Simulation summary

Task: estimate the GGA-PBEsol result for Fe5ZrMn4 in #123 (at 6 gigapascals).
Answer: volume 11 Å³/atom

Task: estimate the PET-OMat-S (machine-learned potential) result for PdCr2Te6 in #162 (at 4 gigapascals).
Answer: volume 24 Å³/atom